[RPBE//rev-vdW-DF2] reaction Ir(C2H4)2(acac)* → Ir(C2H4)(acac)* + C2H4* on Ir(211) precovered with 2.2 B per nm², 1.82 nm² cell, acac: acetylacetonate (remark: it may split as it lands; DFT didn't follow the whole path): forward barrier E_a,fwd, referenced to the adsorbed reactant = 0.18 eV
[r2SCAN+rVV10//rev-vdW-DF2] reaction Rh(hfac)(CO)2* → Rh(hfac)(CO)* + CO* on Rh(111) precovered with 4.5 C2H5 per nm², 1.57 nm² cell, hfac: hexafluoroacetylacetonate (remark: the same calculation in rev-vdW-DF2 missed its lab check on clean surfaces' barriers; the slab's lower magnetic state isn't used): forward barrier E_a,fwd, referenced to the adsorbed reactant = 0.06 eV, E_TS relative to the gas-phase reactant = -2.89 eV, transition-state destabilisation relative to the clean surface, both energies referenced to the gas (positive = less stable) = 0.93 eV